First-principles data

With RPBE on r2SCAN geometries, we obtain for a recoiling F atom in AlF3 (α-AlF3 structure, bonded to 2 Al, 176-atom cell at 0 K, kicked along [0.86 0.14 -1 0.32], 29° from pointing at a bonded neighbour, on a line that passes 0.9 Å from the Al atom 1.6 Å ahead, one trajectory after a recoil of 29.7 eV) (remark: not checked against measurements) a stored energy of the relaxed damage of 5.59 eV.
With RPBE on r2SCAN geometries, we obtain for the antimony recoil atom in Sb$_{2}$Te$_{3}$ (tetradymite-type (R-3m), 6-fold Te coordination of the PKA, 140 atoms, 0 K, r2SCAN+rVV10 lattice constants, PKA direction [-0.84 1 -0.16 -0.28] in four-index hexagonal notation, 14° from the nearest PKA→neighbour bond vector, passing 0.8 Å from the Te atom 3.1 Å along its path, one run with E$_{PKA}$ = 10.9 eV) (remark: not checked against measurements) a stored energy of the relaxed damage of 1.13 eV.
Calculations on a recoiling Se atom in WSe2 (2H polytype, bonded to 3 W, 168-atom cell at 0 K, at r2SCAN+rVV10's lattice, kicked about 3° off [11-20], 47° from pointing at a bonded neighbour, on a line that passes 0.2 Å from the Se atom 3.3 Å ahead, one trajectory after a recoil of 29.7 eV) with HSE06 on r2SCAN geometries (remark: not checked against measurements) yield a stored energy of the relaxed damage of 6.86 eV.